DFT results

Within r2SCAN, V6W5Ge (Immm, orthorhombic) is found to have an average V Bader charge of 0.77 e, an average W Bader charge of -0.73 e and an average Ge Bader charge of -0.94 e.

Ca2AgUS5 (Cmc21) was studied in r2SCAN, where its total magnetic moment per atom equals 0.00 Bohr magnetons per atom.

BaIn2P2 (P63/mmc, hexagonal) was studied in r²SCAN+rVV10, where its average electron effective mass equals 0.42 m0.

Within r²SCAN+rVV10, K2GaAs2 (P21/c, monoclinic) is found to have an average K Bader charge of 0.78 e, an average Ga Bader charge of 0.42 e and an average As Bader charge of -0.99 e.

Zr4InC2Te (P-6m2, hexagonal) was studied in r2SCAN, where its E_f equals -0.92 eV per atom.

BaAg2S2 (I41/amd) was studied in r²SCAN+rVV10, where its bulk modulus divided by modulus of rigidity equals 2.90, its compressional wave velocity equals 3.38 km s⁻¹, its sound velocity v_T (shear mode) equals 1.64 km s⁻¹, its mean sound speed equals 1.85 km s⁻¹, its Debye temp. equals 185 K and its κ_min equals 0.42 W/mK.

Cs2HgCl2F2 (I4/mmm) was studied in r²SCAN+rVV10, where its electron eff. mass (ab plane) equals 0.75 m0 and its electron effective mass along c equals 0.40 m0.

Within r²SCAN+SOC, Na2PdTe2 (Cmc21, orthorhombic) is found to have a valence-band spin splitting Δ_v of 49 meV, a coefficient α of the SOC-induced valence-band spin splitting of 0.51 eV Å and an energy separation of the spin-split conduction bands of 8 meV.

Bi2Pd3RhO8 (P-1, triclinic) was studied in r2SCAN, where its ħω_p equals 2.10 eV, its rms Fermi velocity ⟨v_F²⟩^(1/2) equals 2.85 ×10⁵ m/s, its ρ_0λ product equals 37.2 ×10⁻¹⁶ Ω m², its minimum plasma frequency equals 0.77 eV, its largest principal plasma frequency equals 3.38 eV and its resistivity–mean free path product along the best axis equals 16.7 ×10⁻¹⁶ Ω m².

Within r2SCAN, CaRh4O8 (R-3m, rhombohedral) is found to have a n(Rh 4d) per atom summed over filled states of 7.2, a centre of gravity of the occupied Rh 4d states with respect to the Fermi energy of -2.75 eV, a n(O 2p) per atom summed over filled states of 4.9 and a centre of gravity of the occupied O 2p states with respect to the Fermi energy of -4.25 eV.

Within r2SCAN, Ni8Si2Sb (C2/m, monoclinic) is found to have a mean atomic volume of 11.6 Å^3/atom.

Within r2SCAN, Ba2AgIn3 (Cm) (remark: metallic, and in good metals electrons carry most of the heat) is found to have a bulk modulus divided by modulus of rigidity of 1.94, a compressional wave velocity of 3.01 km s⁻¹, a sound velocity v_T (shear mode) of 1.66 km s⁻¹, a mean sound speed of 1.85 km s⁻¹, a Debye temp. of 174 K and a κ_min of 0.35 W/mK.

Sr2PdCu4Ga3 (P-4m2) was studied in r2SCAN, where its spectral reflectance R(λ) at 450 nm equals 59 %, its spectral reflectance R(λ) at 550 nm equals 62 %, its spectral reflectance R(λ) at 633 nm equals 65 % and its spectral reflectance R(λ) at 650 nm equals 65 %.

Within r2SCAN, ZrPd9In2 (P4/mmm, tetragonal) is found to have an average Zr Bader charge of 1.83 e, an average Pd Bader charge of -0.39 e and an average In Bader charge of 0.83 e.

Within r2SCAN, Y2AgGa2 (P4/mbm) is found to have a bare Drude plasma energy of 3.63 eV, a lowest bare plasma energy over all polarisations of 3.55 eV, a first (lowest) plasmon energy of 13.27 eV, a Q_LSP (−ε′/ε″) at 633 nm of 0.28, an opaque-surface solar absorptance α_sol of 43 % and a visible light transmittance of a 10 nm film of 37 %.

Sr2RhAu3In4 (P-4m2, tetragonal) was studied in r2SCAN, where its density of electronic states at ε_F equals 0.49 per eV per atom.

NiRu2Al3 (P4/mmm, tetragonal) was studied in r2SCAN, where its bare Drude plasma energy equals 5.49 eV, its lowest bare plasma energy over all polarisations equals 4.41 eV, its first (lowest) plasmon energy equals 22.01 eV, its Q_LSP (−ε′/ε″) at 633 nm equals 0.13, its opaque-surface solar absorptance α_sol equals 41 % and its visible light transmittance of a 10 nm film equals 40 %.

Within r2SCAN, Y2Pd4Al5 (Fmmm, orthorhombic) is found to have a L* value of 78, an a* (CIELAB colour) of 1, a colour coordinate b* of 13 and a colour coordinate C* (CIELAB) of 13.

Within r2SCAN, Zr2CrPd9 (P4/mmm) is found to have a n(Zr 4d) per atom summed over filled states of 2.8, a centre of gravity of the occupied Zr 4d states with respect to the Fermi energy of -3.22 eV, a n(Cr 3d) per atom summed over filled states of 4.8, a centre of gravity of the occupied Cr 3d states with respect to the Fermi energy of -1.54 eV, a n(Pd 4d) per atom summed over filled states of 9.3 and a centre of gravity of the occupied Pd 4d states with respect to the Fermi energy of -3.04 eV.

LaMnNiSi2 (I-4m2, tetragonal) was studied in r2SCAN, where its average interband contribution to Im(ε) in the 800–2500 nm range equals 19.

Cr6Rh5Pt (Immm, orthorhombic) was studied in r2SCAN, where its average Bader volume of Cr equals 10.4 Å³, its average Bader volume of Rh equals 16.7 Å³ and its average Bader volume of Pt equals 18.9 Å³.

YPdAu4 (R3m, rhombohedral) was studied in r2SCAN, where its modulus of elasticity in shear equals 31.8 GPa, its tensile modulus equals 88.3 GPa, its lateral contraction ratio ν equals 0.39, its volumetric mass density equals 14.4 g/cc, its B equals 133 GPa and its universal anisotropy index A^U equals 1.8.

La2PtCu3As4 (P-4m2, tetragonal) was studied in r2SCAN, where its La 5d projected DOS at the Fermi level (states/eV per La atom) equals 0.23, its La 4f projected DOS at the Fermi level (states/eV per La atom) equals 0.10, its Pt 5d projected DOS at the Fermi level (states/eV per Pt atom) equals 0.27, its Cu 3d projected DOS at the Fermi level (states/eV per Cu atom) equals 0.12, its As 4s projected DOS at the Fermi level (states/eV per As atom) equals 0.025 and its As 4p projected DOS at the Fermi level (states/eV per As atom) equals 0.34.

Within r2SCAN, CuAg6Au5 (Immm, orthorhombic) is found to have a density of electronic states at ε_F of 0.26 per eV per atom.